First-principles data

InSiTe$_{3}$ (space group P$\bar{3}$1m, no. 162), Tl substituting for Si (Tl$_\text{Si}$), 25% Tl by TASK (remark: doubtful: the moment doesn't fit the electron count, so bands are partly filled on this k-mesh) => cell spin magnetic moment 0.556 μ_B, maximum local spin moment 0.051 μ_B
CdHg5S6 (space group P1), neutral Hg vacancy (site 3 of 3), 24-atom cell by r2SCAN+D3(BJ) => cell spin magnetic moment 0.000 μ_B, maximum local spin moment 0.000 μ_B
EuMoO$_{4}$ (europium molybdenum oxide) (space group C2/c, no. 15), S substituting for O (S$_\text{O}$), 1 in 16 by TASK => cell spin magnetic moment 28 μ_B, maximum local spin moment 6.360 μ_B
YKSiS$_{4}$ (space group P2$_{1}$, no. 4), Hf substituting for Y (Hf$_\text{Y}$), 1 in 4 by LDA => cell spin magnetic moment 0.995 μ_B, maximum local spin moment 0.428 μ_B
Fe3Co (space group I4/mmm), neutral O interstitial, 32-atom cell by HSE06 => cell spin magnetic moment 83.32 μ_B, maximum local spin moment 3.136 μ_B
CaIn$_{2}$TiO$_{6}$ (calcium indium titanium oxide) (space group R3, no. 146), Hg substituting for In (Hg$_\text{In}$) (site 2 of 2), 1 in 14 by r2SCAN => cell spin magnetic moment 1 μ_B, maximum local spin moment 0.167 μ_B
SbSe2, Bi substituting for Se (3-fold site) in a sheet, 1 in 48 by HSE12s => cell spin magnetic moment 1 μ_B, maximum local spin moment 0.251 μ_B
Na$_{3}$InSb$_{2}$ (sodium indium antimonide) (space group P2$_{1}$/c, no. 14), Ge substituting for Sb (Ge$_\text{Sb}$) (site 3 of 4), 1 in 16 by N12 (remark: doubtful) => cell spin magnetic moment 0.322 μ_B, maximum local spin moment 0.049 μ_B
BaCaMnTe$_{3}$ (barium calcium manganese telluride) (space group Cmcm, no. 63), As substituting for Te (As$_\text{Te}$) (6-fold site), 1 in 18 by r2SCAN+rVV10 (remark: not the ground state) => cell spin magnetic moment 29 μ_B, maximum local spin moment 4.438 μ_B
intermetallic VAu$_{6}$Ag (space group P4/mmm, no. 123), neutral Au vacancy defect (Va$_\text{Au}$) (next to 4 Ag and 8 Au), 32-atom cell by HSE06 => cell spin magnetic moment 0.000 μ_B
Al$_{2}$Se$_{2}$Te (space group I4$_{1}$md, no. 109), I substituting for Te (I$_\text{Te}$), 1 in 8 by WC => cell spin magnetic moment 1 μ_B, maximum local spin moment 0.104 μ_B
Ba$_{2}$NH (space group R3m, no. 160), neutral interstitial H (H$_\text{i}$), 28-atom cell by LDA (remark: doubtful) => cell spin magnetic moment 0.002 μ_B, maximum local spin moment 0.000 μ_B
CsNaTiO$_{3}$ (cesium sodium titanium oxide) (space group Cmcm, no. 63), H substituting for O (H$_\text{O}$) (6-fold site), 1 in 18 by LDA => cell spin magnetic moment 1 μ_B, maximum local spin moment 0.876 μ_B
thortveitite-type In$_{2}$Ge$_{2}$O$_{7}$ (space group C2/m, no. 12), Ag substituting for Ge (Ag$_\text{Ge}$), 1 in 6 by r2SCAN => cell spin magnetic moment 1 μ_B, maximum local spin moment 0.478 μ_B
SrCaGa4O8 (space group Imm2), neutral Sr-on-Ga antisite, 28-atom cell by r2SCAN+rVV10 => cell spin magnetic moment 1 μ_B, maximum local spin moment 0.649 μ_B
Fr$_{2}$NaFeCl$_{6}$ (francium sodium iron chloride) (space group Fm$\bar{3}$m, no. 225), Mg substituting for Fe (Mg$_\text{Fe}$), 1 in 4 by r2SCAN+rVV10 => cell spin magnetic moment 14.02 μ_B, maximum local spin moment 3.987 μ_B